rev-vdW-DF2//r2SCAN+rVV10 predicts that the ligand transfer F* + PCl3 → Cl* + PFCl2, which hands Cl to a top Si atom (originally bonded to 3 O and 1 F) on α-cristobalite SiO₂(101), θ(F) = 4.9 nm⁻² (1.63 nm² supercell) (remark: not checked against measurements) has an E_ads before reaction (negative = bound) of -0.28 eV, an E_rxn, isolated reactants to isolated products of 0.23 eV, a reaction energy from the separated reactants to the adsorbed products, before desorption of 0.05 eV and a ΔE_des of the gaseous product of 0.18 eV.